Simulation summary

Calculations on BaCa$_2$(CO$_3$)$_2$F$_2$ [No. 63] with r²SCAN yield a r2SCAN gap without the coupling of 5.44 eV.
Calculations on CaBi$_2$O$_3$(TeO$_3$) [No. 146] with r²SCAN yield an electron mass (in the ab plane) of 0.71 m_e and an electron mass (along c) of 9.3 m_e.